Calculated properties

Q: What does r²SCAN on HSE06 geometries give for the point defect Ru_i in 4H-SiC (4H polytype, charge -1, spin 1/2, about C1 symmetry, nucleus: Si with 3 C at 1.85 to 1.96 Å and 1 Ru at 2.16 Å, 2.16 Å from the atom with the most spin) (remark: the isotropic part lacks core polarization)?
A: The ²⁹Si isotropic hf coupling (A_xx + A_yy + A_zz)/3 is -40.1 MHz and the anisotropic ²⁹Si hyperfine constant b (A∥ = a + 2b) is -4.90 MHz.

Q: What does PBEsol on HSE06 geometries give for Ge on Si's site next to Ge on Si's site in beta-Si3N4 (P63/m) (charge -1, spin 1/2, about C1 symmetry, nucleus: Si with 4 N at 1.70 to 1.75 Å, 3.15 Å from the atom with the most spin) (remark: this charge is never the stable one; the isotropic part lacks core polarization)?
A: The ²⁹Si isotropic hf coupling (A_xx + A_yy + A_zz)/3 is -24.2 MHz and the anisotropic ²⁹Si hyperfine constant b (A∥ = a + 2b) is -0.92 MHz.

Q: What does r²SCAN on HSE06 geometries give for the Te_Si–Zn_Si complex in diamond cubic Si (Fd-3m) (charge +1, spin 1/2, about Cs symmetry, nucleus: Si with 1 Zn at 2.32 Å and 3 Si at 2.34 Å, 4.04 Å from the atom with the most spin) (remark: probably depends on the cell's size; rough, as it's sensitive to the k-mesh; the isotropic part lacks core polarization)?
A: The ²⁹Si isotropic hf coupling (A_xx + A_yy + A_zz)/3 is 5.94 MHz and the anisotropic ²⁹Si hyperfine constant b (A∥ = a + 2b) is -1.31 MHz.

Q: What does DD-PBE0 on HSE06 geometries give for Sc on Si's site in Si2N2O (Cmc21) (charge +1, spin 1, about C1 symmetry, nucleus: Si with 1 O at 1.61 Å and 3 N at 1.70 to 1.73 Å, 3.36 Å from the atom with the most spin) (remark: the isotropic part lacks core polarization)?
A: The ²⁹Si isotropic hf coupling (A_xx + A_yy + A_zz)/3 is 14.4 MHz and the anisotropic ²⁹Si hyperfine constant b (A∥ = a + 2b) is 0.24 MHz.